Calculated properties

[rVV10] solid hydrogen peroxide (HO), +2.4% biaxial strain in the (110) plane (remark: without LO-TO splitting): highest optical phonon frequency at Γ = 3209 cm^-1
[DFT (PBEsol)] zirconium hafnium aluminum carbide (Zr3Hf2AlC2) (P3m1, no. 156): DOS near E_F (about ±0.2 eV) = 0.416 states/eV per atom, Hill shear modulus = 81.18 GPa, modulus of elasticity (Hill average) = 202.1 GPa, second-order elastic constant C11 = 265.2 GPa, second-order elastic constant C12 = 84.07 GPa, second-order elastic constant C13 = 64.98 GPa
[MACE-MPA-0 (machine-learned potential)] CoIrNb2Si4Zr2 (C222, no. 21): formation energy from the elements = -0.58 eV atom⁻¹
[PET-OMAD-S (machine-learned potential)] Al2B3Ga2Sb7 (I-4m2, no. 119) (remark: without LO-TO splitting): highest optical phonon frequency at Γ = 508 cm^-1